Calculated properties

According to LDA, Cd2SnPb2S5 [R3m] has a hole mass (harmonic mean over directions) of 0.432 m_e.